First-principles data

formula	space group	case	theory	remark	result
hydroxylated m-HfO2(-111) slab with 2.3 singly coordinated and 2.3 bridge-bonded OH groups per nm² of surface	-	F atom (bonded to C, and to Hf of the surface) of intact adsorbed CHF3, surface concentration Γ = 0.76 nm⁻²	PBEsol ΔSCF on r2SCAN+rVV10 geometries	not checked against measurements	chemical shift ΔE_b of the fluorine 1s binding energy relative to fluorine bonded to carbon in CHF3 vapour -1.29 eV
clean Cu(111)	-	F atom (bonded to C; F-C 1.35 Å; one of 2 alike) of intact adsorbed hexafluorobutadiene, surface concentration Γ = 1.14 nm⁻²	r2SCAN ΔSCF on r2SCAN+rVV10 geometries	not checked against measurements	F 1s binding energy shift relative to F bonded to C in gas-phase C4F6 (1.35 Å from its heavy neighbor), with the adsorbate-free surface's work function added -2.22 eV; initial-state part of the F 1s shift (relative to F bonded to C in gaseous C4F6, 1.35 Å from its heavy neighbour, after adding the adsorbate-free surface's work function) 0.42 eV; final-state (screening) part of the F 1s shift (relative to F bonded to C in gaseous C4F6, 1.35 Å from its heavy neighbour, after adding the adsorbate-free surface's work function) -2.64 eV
(101)-oriented α-cristobalite SiO2 with a single-silanol surface concentration of 4.9 × 10¹⁴ cm⁻²	-	F atom (in FXe; bonded to Xe) of reacted XeF2 (split into FHOXe (with OH from the slab, with no bond to the surface) and F (on Si)), surface concentration Γ = 0.61 nm⁻²	r2SCAN ΔSCF on r2SCAN+rVV10 geometries	not checked against measurements; other products may be lower	chemical shift ΔE_b of the fluorine 1s binding energy relative to fluorine bonded to xenon in XeF2 vapour -1.72 eV; F 1s initial-state shift vs. Xe-bound F in XeF2(g) -0.88 eV; screening contribution to the F 1s binding energy shift with respect to F bound to Xe in gaseous XeF2 -0.84 eV
clean W(110)	-	F atom (bonded to 2 W of the surface) of reacted ClF3 (split into Cl (on W) and 3 × F (on W)), surface concentration Γ = 0.88 nm⁻²	RPBE ΔSCF on r2SCAN+rVV10 geometries	not checked against measurements; other products may be lower	F 1s binding energy plus the adsorbate-free surface's work function, minus the mean 1s binding energy of the inequivalent F atoms bonded to Cl in gaseous ClF3 -3.83 eV
bare Ru(0001)	-	F atom (bonded to C; F-C 1.34 Å; one of 3 alike) of intact adsorbed hexafluoroacetylacetone (enol), coverage 0.99 per nm²	RPBE ΔSCF on r2SCAN+rVV10 geometries	not checked against measurements	core-level F 1s binding-energy shift (relative to F bonded to C in gaseous Hhfac, 1.34 Å from its heavy neighbour, after adding the adsorbate-free surface's work function) -2.03 eV
Si0.5Ge0.5(100)-(2×1):H with one H per dimer atom	-	F atom (in C4F6; bonded to C; F-C 1.37 Å; one of 3 alike) of reacted hexafluorobutadiene (inserted into a surface Ge-Si bond), surface concentration Γ = 0.82 nm⁻²	PBEsol ΔSCF on r2SCAN+rVV10 geometries	not checked against measurements; one random arrangement of the alloy; other products may be lower	F 1s XPS peak shift on the binding-energy scale (zero at F bonded to C in gas-phase C4F6, with its heavy neighbor 1.31 Å away) -3.36 eV
bare Si(100) in the p(2×2) buckled-dimer reconstruction	-	F atom (bonded to C; one of 3 alike) of intact adsorbed CF3COOH, surface concentration Γ = 0.85 nm⁻²	r2SCAN ΔSCF on r2SCAN+rVV10 geometries	not checked against measurements; at best metastable, as a reacted form is lower	chemical shift ΔE_b of the fluorine 1s binding energy relative to fluorine bonded to carbon in CF3COOH vapour -1.79 eV; F 1s initial-state shift vs. C-bound F in CF3COOH(g) -0.24 eV; screening contribution to the F 1s binding energy shift with respect to F bound to C in gaseous CF3COOH -1.55 eV
clean Rh(111)	-	F atom (bonded to 3 Rh of the surface; one of 2 alike) of reacted F2 (split into 2 × F (on Rh)), surface concentration Γ = 1.01 nm⁻²	PBEsol ΔSCF on r2SCAN+rVV10 geometries	not checked against measurements; other products may be lower	F 1s BE shift vs. F bound to F in F2(g), with the adsorbate-free surface's work function added -8.70 eV
hydroxylated α-Al2O3(0001) surface with 15.3 bridging OH groups per nm²	-	F atom (bonded to Zr) of intact adsorbed ZrF4, surface concentration Γ = 0.73 nm⁻²	r2SCAN ΔSCF on r2SCAN+rVV10 geometries	not checked against measurements	chemical shift ΔE_b of the fluorine 1s binding energy relative to fluorine bonded to zirconium in ZrF4 vapour -4.74 eV; F 1s initial-state shift vs. Zr-bound F in ZrF4(g) -3.72 eV; screening contribution to the F 1s binding energy shift with respect to F bound to Zr in gaseous ZrF4 -1.02 eV
bare Mo(110)	-	F atom (bonded to 3 Mo of the surface) of adsorbed atomic F, coverage 0.89 per nm²	r2SCAN ΔSCF on r2SCAN+rVV10 geometries	not checked against measurements	chemical shift of the fluorine 1s binding energy relative to fluorine bonded to hydrogen in HF vapour, corrected by adding the work function of the adsorbate-free surface -5.03 eV; F 1s CLS in the initial-state approximation, relative to F bonded to H in gas-phase HF, after addition of the adsorbate-free slab's work function 0.73 eV; final-state term of ΔBE(F 1s) vs. F bonded to H in gas-phase HF, after adding the work function Φ of the adsorbate-free surface -5.76 eV
amorphous InGaZnO4 with 6.9 OH groups/nm²	-	F atom (bonded to C; one of 2 alike) of intact adsorbed CF2, surface concentration Γ = 0.86 nm⁻²	r2SCAN ΔSCF on r2SCAN+rVV10 geometries	not checked against measurements; one small patch, and a learned potential made the glass; the surface is metastable, as it has a lower form; a bond of the surface opens	chemical shift ΔE_b of the fluorine 1s binding energy relative to fluorine bonded to carbon in CF2 vapour -4.19 eV; F 1s initial-state shift vs. C-bound F in CF2(g) -2.34 eV; screening contribution to the F 1s binding energy shift with respect to F bound to C in gaseous CF2 -1.85 eV
CaF2	Fm-3m, #225	fluorine vacancy, charge -1, atom: F with 4 Ca at 2.30 to 2.39 Å, 2.8 Å from the defect	PBEsol ΔSCF on r2SCAN geometries	such values missed their lab check, which had only other elements; less sure, as charge may have moved towards the hole	binding-energy shift of the F 1s photoemission peak from its position in the defect-free material -0.94 eV
clean Co(0001)	-	F atom (in F4S; bonded to S; F-S 1.62 Å) of reacted SF6 (split into F4S (on Co) and 2 × F (on Co)), surface concentration Γ = 1.19 nm⁻²	RPBE ΔSCF on r2SCAN+rVV10 geometries	not checked against measurements; other products may be lower	chemical shift of the fluorine 1s binding energy relative to fluorine bonded to sulfur in SF6 vapour, corrected by adding the work function of the adsorbate-free surface -3.36 eV
OH-terminated 4H-SiC(0001) (one OH per surface Si atom)	-	F atom (bonded to Si of the surface; accepting an H bond from O) of reacted F2 (split into F (on Si) and HF (with H from the slab, with no bond to the surface)), surface concentration Γ = 1.02 nm⁻²	HSE06 ΔSCF on r2SCAN+rVV10 geometries	not checked against measurements; an idealized termination; other products may be lower	F 1s core-level shift with respect to F bound to another F in gaseous F2 -5.95 eV
Ir(111)-(2×2)-O (θ = 1/4, fcc sites)	-	F atom (in F2S; bonded to S; one of 2 alike) of reacted SF4 (split into F2OS (with O from the slab, on Ir) and 2 × F (on Ir)), surface concentration Γ = 0.98 nm⁻²	PBEsol ΔSCF on r2SCAN+rVV10 geometries	not checked against measurements; other products may be lower	F 1s binding energy plus the adsorbate-free surface's work function, minus the mean 1s binding energy of the inequivalent F atoms bonded to S in gaseous SF4 -2.32 eV
rutile SnO2	P4_2/mnm, #136	defect pair of a substitutional fluorine impurity at the oxygen site and an oxygen vacancy, charge +1, atom: F with 3 Sn at 2.07 to 2.27 Å, part of the defect	PBEsol ΔSCF on r2SCAN geometries	such values missed their lab check, which had only other elements	F 1s core-level binding energy shift relative to substitutional F on the O site in charge state +1 -0.54 eV
clean RuAl(110) surface	-	F atom (bonded to Ti, and to Ru of the surface) of intact adsorbed TiF4, surface concentration Γ = 1.00 nm⁻²	RPBE ΔSCF on r2SCAN+rVV10 geometries	not checked against measurements	chemical shift of the fluorine 1s binding energy relative to fluorine bonded to titanium in TiF4 vapour, corrected by adding the work function of the adsorbate-free surface -4.11 eV
clean TiN(100) surface	-	F atom (bonded to C) of intact adsorbed CF3COOH, surface concentration Γ = 0.86 nm⁻²	r2SCAN ΔSCF on r2SCAN+rVV10 geometries	not checked against measurements; at best metastable, as a reacted form is lower; the hole is probably overscreened in this small cell	chemical shift of the fluorine 1s binding energy relative to fluorine bonded to carbon in CF3COOH vapour, corrected by adding the work function of the adsorbate-free surface -2.21 eV; final-state term of ΔBE(F 1s) vs. F bonded to C in gas-phase CF3COOH, after adding the work function Φ of the adsorbate-free surface -1.85 eV
bare C54-TiSi2(001)	-	F atom (in F4Mo; bonded to Mo, and to Ti of the surface; one of 2 alike) of reacted MoF6 (split into F4Mo (on Si and Ti) and 2 × F (on Ti)), coverage 0.64 per nm²	r2SCAN ΔSCF on r2SCAN+rVV10 geometries	not checked against measurements; the thin slab distorts; the surface is metastable, as it has a lower form; other products may be lower	chemical shift of the fluorine 1s binding energy relative to fluorine bonded to molybdenum in MoF6 vapour, corrected by adding the work function of the adsorbate-free surface -4.52 eV; F 1s CLS in the initial-state approximation, relative to F bonded to Mo in gas-phase MoF6, after addition of the adsorbate-free slab's work function -2.03 eV; final-state term of ΔBE(F 1s) vs. F bonded to Mo in gas-phase MoF6, after adding the work function Φ of the adsorbate-free surface -2.49 eV
(111)-oriented CoSi2 with a bare surface ending in the atomic planes Si, Co, Si	-	F atom (bonded to Ti, and to Si of the surface; one of 2 alike) of intact adsorbed TiF4, surface concentration Γ = 0.91 nm⁻²	r2SCAN ΔSCF on r2SCAN+rVV10 geometries	not checked against measurements	chemical shift of the fluorine 1s binding energy relative to fluorine bonded to titanium in TiF4 vapour, corrected by adding the work function of the adsorbate-free surface -1.93 eV; F 1s CLS in the initial-state approximation, relative to F bonded to Ti in gas-phase TiF4, after addition of the adsorbate-free slab's work function 0.86 eV; final-state term of ΔBE(F 1s) vs. F bonded to Ti in gas-phase TiF4, after adding the work function Φ of the adsorbate-free surface -2.79 eV
bixbyite In2O3	Ia-3, #206	defect pair of a substitutional carbon impurity at the oxygen site and a substitutional fluorine impurity at the oxygen site, charge +1, atom: F with 4 In at 2.17 to 2.57 Å and 3 O at 2.73 to 2.80 Å, part of the defect	r2SCAN ΔSCF	such values missed their lab check, which had only other elements	F 1s core-level binding energy shift relative to substitutional F on the O site in charge state +1 -0.59 eV; initial-state term of ΔE_B(F 1s) (reference: F on the O site, defect charge +1) -0.54 eV; final-state contribution to the F 1s core-level shift relative to F on the O site in charge state +1 -0.05 eV
clean NiAl(110) surface	-	F atom (bonded to Al and Ni of the surface; one of 2 alike) of reacted SF4 (split into S (on Al and Ni), 2 × F (on Al and Ni) and 2 × F (on Al)), surface concentration Γ = 1.08 nm⁻²	r2SCAN ΔSCF on r2SCAN+rVV10 geometries	not checked against measurements; other products may be lower	F 1s binding energy plus the adsorbate-free surface's work function, minus the mean 1s binding energy of the inequivalent F atoms bonded to S in gaseous SF4 -4.94 eV; initial-state part of the F 1s shift (relative to F bonded to S in gaseous SF4, the mean over its unlike such atoms, after adding the adsorbate-free surface's work function) -1.84 eV; final-state (screening) part of the F 1s shift (relative to F bonded to S in gaseous SF4, the mean over its unlike such atoms, after adding the adsorbate-free surface's work function) -3.10 eV
clean NiSi(010) surface (indexed in Pnma with b as the shortest axis)	-	F atom (in F5W; bonded to W, and to Si of the surface) of reacted WF6 (split into F5W (on Si) and F (on Si)), surface concentration Γ = 0.89 nm⁻²	RPBE ΔSCF on r2SCAN+rVV10 geometries	not checked against measurements; the thin slab distorts; the surface is metastable, as it has a lower form; other products may be lower	chemical shift of the fluorine 1s binding energy relative to fluorine bonded to tungsten in WF6 vapour, corrected by adding the work function of the adsorbate-free surface -2.62 eV